Simulation summary

a-Si₃N₄ surface bearing 4.3 NH₂ groups and 4.3 NH groups per nm², Mo(CO)6 adsorbed on a full inhibitor layer of hexafluoroacetylacetone (enol) (bound by Hhfac + NH2* → C5HO2F6* + NH3; 1.7 per nm²), 1.16 nm² cell | transition-state theory on r2SCAN+rVV10 (remark: not checked against measurements; one patch of a glass that a learned potential made; the slab has a lower form; with estimated vibrations) | Arrhenius activation energy Ea,des for desorption of the intact molecule, T = 250 °C 0.41 eV | log10 A (s⁻¹), molecular desorption, 250 °C 16.4 | base-10 logarithm of the rate constant for desorption of the intact molecule in s⁻¹ at 150 °C 11.5 | base-10 logarithm of the rate constant for desorption of the intact molecule in s⁻¹ at 250 °C 12.4 | base-10 logarithm of the rate constant for desorption of the intact molecule in s⁻¹ at 350 °C 13.1